DFT results

1. CH3CH(CH3)CH3 on Al/Cu-terminated θ-CuAl2(101): rev-vdW-DF2 (remark: this method missed its lab check on binding energies) harmonic free energy of adsorption at 10 Pa (200 °C) 0.74 eV, harmonic free energy of adsorption at 10 Pa (300 °C) 0.96 eV, harmonic free energy of adsorption at 10 Pa (400 °C) 1.17 eV